Computed values

With r²SCAN+rVV10, we obtain for a bilayer of GaSe-type GaInS2 (S-In-Ga-S from the bottom) on SnS2 with its upper layer shifted 1/6 of the cell's long diagonal from AbC CaaC stacking (A/B/C positions listed from the lowest plane, anions capitalized, commensurate cell from straining to a common lattice, AbC AbbA is at 1/3) (remark: not checked against measurements) an energy relative to AbC AbbA stacking of 43.07 meV per unit cell, an interlayer distance between facing atomic planes of 3.466 Å and a change in electrostatic potential from the bottom vacuum to the top vacuum of 420.6 mV.